Calculated properties

rev-vdW-DF2 run on HCOO adsorbed on Pt(111), 1.29 nm² cell finished: mean formation energy per adsorbate at 0.8 per nm², referenced to H₂O(g), CH₄(g) and H₂(g) = 1.70 eV, mean formation energy per adsorbate at 2.3 per nm², referenced to H₂O(g), CH₄(g) and H₂(g) = 1.67 eV, mean formation energy per adsorbate at 3.9 per nm², referenced to H₂O(g), CH₄(g) and H₂(g) = 1.67 eV, mean formation energy per adsorbate at 4.7 per nm², referenced to H₂O(g), CH₄(g) and H₂(g) = 1.67 eV, mean formation energy per adsorbate at 6.2 per nm², referenced to H₂O(g), CH₄(g) and H₂(g) = 1.68 eV, mean formation energy per adsorbate at 7.0 per nm², referenced to H₂O(g), CH₄(g) and H₂(g) = 1.68 eV
RPBE on r²SCAN+rVV10 geometries run on one Sc atom on free-standing monolayer 1H-WSe2 with two Se vacancies, one in each face and as close as they can be (remark: not checked against measurements) finished: out-of-plane migration barrier through the layer from the landing site = 3.07 eV
r²SCAN+rVV10//rev-vdW-DF2 run on reaction RuH(PF₃)₂* → RuH(PF₃)* + PF₃* on Ru/Si-terminated CsCl-type RuSi(110) (remark: this method puts whole depositions too far uphill) finished: ΔE_rxn (species adsorbed separately) = 0.11 eV
rev-vdW-DF2 run on H₂O* → OH* + H* on Ir(111) precovered with 13.6 F/nm², 1.03 nm² cell finished: oxygen-hydrogen distance in the activated complex (bond being broken) = 1.53 Å, magnitude of the imaginary frequency at the transition state in the rigid-slab approximation = 1065 cm-1, total net Bader charge of the adsorbed species in the TS geometry = 0.00 e, ΔZPE‡ (forward) = -0.20 eV
PBEsol ΔSCF on r²SCAN geometries run on alpha-quartz SiO₂ [P3₂21, No. 154], Zr_Si-Fᵢ, charge -1, atom: O with 1 Si at 1.58 Å and 1 Zr at 1.99 Å, 2.0 Å from the defect (remark: such values missed their lab check) finished: O 1s core-level binding energy shift from the defect-free crystal = -2.55 eV
ωB97M-V//ωB97X-D3(BJ) run on I-atom loss on electron ionization of gaseous SiFI₃ (products: SiFI₂⁺ + I + 2 e⁻) (remark: not checked against measurements) finished: thermochemical onset at 0 K = 10.49 eV
scalar-relativistic r²SCAN run on isolated neutral Ne–Sr atom pair, lowest electronic state found finished: energy of the highest occupied orbital at an internuclear distance of 0.5 Å = -4.12 eV, energy of the highest occupied orbital at an internuclear distance of 0.6 Å = -2.70 eV, energy of the highest occupied orbital at an internuclear distance of 0.7 Å = -2.63 eV, energy of the highest occupied orbital at an internuclear distance of 0.8 Å = -2.57 eV, energy of the highest occupied orbital at an internuclear distance of 0.9 Å = -3.33 eV, energy of the highest occupied orbital at an internuclear distance of 1 Å = -3.35 eV
transition-state theory on r²SCAN+rVV10 (no better than guessing on published processes) run on TiN(111), with a full layer of O in the places of the next N, and H on one O in three versus amorphous SiO2 with 4.1 OH per nm², initial uptake of MoCl5 after the inhibitor butylphosphonic acid (100 Pa; a full layer wherever it stays), precursor at 10 Pa (remark: this method missed its lab check on sticking probabilities; first steps on ideal surfaces, not a film's selectivity; one patch of a glass that a learned potential made; the slab has a lower form; this approach missed its lab check on selectivity; uptake on SiO2 is rough; uptake on oxidised TiN is rough) finished: log10 of the uptake rate ratio, surface-oxidized TiN versus SiO₂, 250 °C = 4.6, log10 of the uptake rate ratio, surface-oxidized TiN versus SiO₂, 400 °C = 4.6, log10 of the uptake rate ratio, surface-oxidized TiN versus SiO₂, 550 °C = 4.5
PBE0-D3(BJ)//ωB97X-D3(BJ) run on gas-phase dissociative electron attachment e⁻ + RhCp(CO)(PH3) → Rh(CO)(PH3)⁻ + Cp (remark: not checked against measurements) finished: thermochemical onset at 0 K = 2.19 eV
HSE06 run on rock salt MgO, Bi_Mg, with the pure elements as reservoirs (remark: not checked against measurements) finished: formation energy for EF in the middle of the band gap = 7.26 eV, favored charge state for the Fermi level at the gap center = 1 e, defect formation energy at the valence band maximum (q = +3) = 0.87 eV, defect formation energy at the valence band maximum (q = +2) = 2.32 eV, defect formation energy at the valence band maximum (q = +1) = 3.99 eV, defect formation energy at the valence band maximum (q = 0) = 9.95 eV
r2SCAN run on hexagonal AlN [P6₃mc, No. 186], wurtzite structure, in tension along [0001], other stresses relaxed finished: transverse strain perpendicular to the loading direction and to [2-1-10] at 1% tensile strain = -0.2 %, transverse strain perpendicular to the loading direction and to [2-1-10] at 2.5% tensile strain = -0.4 %, transverse strain perpendicular to the loading direction and to [2-1-10] at 5% tensile strain = -0.8 %, transverse strain perpendicular to the loading direction and to [2-1-10] at 7.5% tensile strain = -1.0 %, transverse strain perpendicular to the loading direction and to [2-1-10] at 10% tensile strain = -1.2 %, transverse strain perpendicular to the loading direction and to [2-1-10] at 12.5% tensile strain = -1.3 %
r²SCAN+rVV10//rev-vdW-DF2 run on Mo((CH3)3CN)2(CH3NCH2)(N(CH3)2) adsorbed on Mo(110) (remark: the same calculation in rev-vdW-DF2 missed its lab check) finished: energy of formation from Mo(s), CH₄(g), NH₃(g) and H₂(g) = 6.57 eV